Simulation summary

optB86b-vdW gives monolayer boron phosphide on a polar monolayer of α-In2Se3-type Ga2S3 (2×2 on √3×√3 cells, rotated by 30°, the polar layer strained to fit, as the polar layer's dipole switches from away from boron phosphide to toward it) (remark: not checked against measurements; rough, as the gap is nearly or fully closed) a ΔE/A of 0.95 meV/Å², a shift of the electrostatic potential in the vacuum above relative to that in the vacuum below of 2.462 V and a change in the mean electrostatic potential at boron phosphide's atoms relative to the polar layer's of 1.110 V.

rev-vdW-DF2 predicts that monolayer GaSe-type AlSe on a polar monolayer of CuInP2Se6 (√3×√3 on 1×1 cells, rotated by 30°, the polar layer strained to fit, as the polar layer's dipole switches from away from GaSe-type AlSe to toward it) (remark: not checked against measurements; sensitive to the choice of valence shells) has a ΔE/A of -0.78 meV/Å².